First-principles data

| crystal | space group | system | theory | remark | result | measured |
|---|---|---|---|---|---|---|
| LuTi3N4 | Pm-3m, No. 221 | - | PW91 | doubtful: it includes the strain energy of another functional's geometry | LuN–TiN mixing energy (Fm-3m endmembers as reference) 125.4 meV atom⁻¹ | - |
| zinc-blende cadmium telluride | - | +3% [001] uniaxial strain | PBEsol | - | hole eff. mass (directional harmonic avg.) 0.126 m₀; isotropic shear modulus μ (Hill approximation) 14.07 GPa; Young's modulus E in the Hill approximation 37.83 GPa; strain energy E_s 2.373 meV atom⁻¹; uniaxial stress σ (positive in tension) 0.779 GPa | unstrained CdTe (F-43m): shear modulus 14 GPa (polycrystal, 298 K); unstrained CdTe (zincblende, F-43m): hole mass 0.75 m_e, Young's modulus 37 GPa |
| Zr4CN3 | P4/mmm, No. 123 | - | PW91 | - | near-Fermi-level density of states (DOS, window half-width ≈ 0.2 eV) 0.324 states/eV per atom | - |
| PtSnO2 | R-3m | - | PBEsol | - | crystallographic density D_x 9.908 g/cm³; mean distance to the closest neighbouring atom 2.062 Å; cell length a 3.264 Å; length of lattice vector c 18.84 Å; mean distance between the tin site and the 6 closest atoms 2.193 Å | - |